DFT results

When ordered HgSe0.75S0.25 (Amm2) is calculated with r²SCAN+D3(BJ)-ATM, the ΔE_mix vs. P42/mnm HgS and P42/mnm HgSe is 3.935 meV atom⁻¹.